Computed values

MnK4Br6 (R-3c), neutral K-site vacancy (8-fold site), 44-site supercell
functional: r2SCAN
mean outward shift of the defect site's first shell of neighbours: 0.082 Å
largest shift of a host atom: 0.165 Å

Zn3Hg3Se2Te4 (Pmm2), neutral Se-site vacancy (next to 4 Zn), 24-site supercell
functional: r2SCAN
mean outward shift of the defect site's first shell of neighbours: -0.302 Å
largest shift of a host atom: 1.501 Å

Al4AgNi3 (P4/mmm), neutral Al on the Ag site, 32-site supercell
functional: r2SCAN
mean outward shift of the defect site's first shell of neighbours: 0.004 Å
largest shift of a host atom: 0.013 Å

Cu4AgCa2As3 (P-4m2), neutral Cu on the As site (4-fold site), 30-site supercell
functional: r2SCAN
mean outward shift of the defect site's first shell of neighbours: 0.052 Å
largest shift of a host atom: 0.141 Å

SrGeN2 (I-42d), neutral Ge on the Sr site, 32-site supercell
functional: r2SCAN
mean outward shift of the defect site's first shell of neighbours: -0.069 Å
largest shift of a host atom: 0.101 Å

ordered Hf0.25Zr0.75Bi (Pmmn), neutral Zr-site vacancy (next to 6 Bi, 1 Hf and 3 Zr), 32-site supercell
functional: r2SCAN
mean outward shift of the defect site's first shell of neighbours: -0.037 Å
largest shift of a host atom: 0.211 Å

Mg3Pd2AuGa3 (P-62m), neutral Ga vacancy, 27-atom cell
functional: r2SCAN
mean outward shift of the defect site's first shell of neighbours: -0.009 Å
largest shift of a host atom: 0.200 Å

BiInTi6 (Pm-3), neutral In-site vacancy, 32-site supercell
functional: r2SCAN
mean outward shift of the defect site's first shell of neighbours: -0.078 Å
largest shift of a host atom: 0.082 Å

GaCl (C2/m), neutral Cl on the Ga site, 32-site supercell
functional: rVV10
mean outward shift of the defect site's first shell of neighbours: 0.118 Å
largest shift of a host atom: 0.379 Å

IrTiSc (P31m), neutral Sc-site vacancy, 27-site supercell
functional: r2SCAN
mean outward shift of the defect site's first shell of neighbours: -0.004 Å
largest shift of a host atom: 0.441 Å

MgPd5Ga2 (I4/mmm), neutral Mg-on-Ga antisite, 32-atom cell
functional: r2SCAN
mean outward shift of the defect site's first shell of neighbours: 0.032 Å
largest shift of a host atom: 0.071 Å

Au4Ga3Sn3 (P3m1), neutral Au vacancy (site 1 of 4), 40-atom cell
functional: r2SCAN
mean outward shift of the defect site's first shell of neighbours: -0.158 Å
largest shift of a host atom: 0.393 Å

Ta2NbN3 (P63/mmc), neutral N vacancy (next to 3 Nb and 3 Ta), 48-atom cell
functional: r2SCAN
mean outward shift of the defect site's first shell of neighbours: 0.051 Å
largest shift of a host atom: 0.062 Å

HgC4N2H4Br2 (C2/m), neutral N-site vacancy, 26-site supercell
functional: r2SCAN+D3(BJ)
mean outward shift of the defect site's first shell of neighbours: -0.444 Å
largest shift of a host atom: 0.797 Å

Cd3Mg3S2Te4 (P1), neutral Mg-site vacancy (site 3 of 3), 36-site supercell
functional: r2SCAN
mean outward shift of the defect site's first shell of neighbours: -0.018 Å
largest shift of a host atom: 0.300 Å

Al4GaB3N8 (Cm), neutral N-site vacancy (site 2 of 8), 32-site supercell
functional: HSE06
mean outward shift of the defect site's first shell of neighbours: 0.149 Å
largest shift of a host atom: 0.370 Å

YbSi3 (I4/mmm), neutral Yb-site vacancy (12-fold site), 64-site supercell
functional: r2SCAN
mean outward shift of the defect site's first shell of neighbours: -0.079 Å
largest shift of a host atom: 0.088 Å

Pt3TaCa2Si4 (P-4m2), neutral Si-site vacancy (site 1 of 3), 40-site supercell
functional: r2SCAN
mean outward shift of the defect site's first shell of neighbours: 0.025 Å
largest shift of a host atom: 0.079 Å

In2GeSTe2 (P3m1), neutral Te-on-S antisite, 24-atom cell
functional: r2SCAN
mean outward shift of the defect site's first shell of neighbours: 0.110 Å
largest shift of a host atom: 0.190 Å

ReMo3S7Te (Pm), neutral S-site vacancy (site 6 of 7), 24-site supercell
functional: r2SCAN+rVV10
mean outward shift of the defect site's first shell of neighbours: -0.024 Å
largest shift of a host atom: 0.047 Å

MgCd7SSe7 (P3m1), neutral Se vacancy (site 4 of 7), 48-atom cell
functional: HSE06
mean outward shift of the defect site's first shell of neighbours: -0.450 Å
largest shift of a host atom: 0.743 Å

Mg3CdZn2S6 (Cm), neutral Cd-on-Zn antisite (site 2 of 2), 36-atom cell
functional: r2SCAN
mean outward shift of the defect site's first shell of neighbours: 0.164 Å
largest shift of a host atom: 0.169 Å

TlGe3SbTe5 (Cm), neutral Sb on the Te site (site 1 of 5), 30-site supercell
functional: r2SCAN
mean outward shift of the defect site's first shell of neighbours: -0.102 Å
largest shift of a host atom: 0.123 Å

GaIn5Se6 (P3m1), neutral Ga on the In site (site 4 of 5), 36-site supercell
functional: r2SCAN+D3(BJ)
mean outward shift of the defect site's first shell of neighbours: -0.153 Å
largest shift of a host atom: 0.179 Å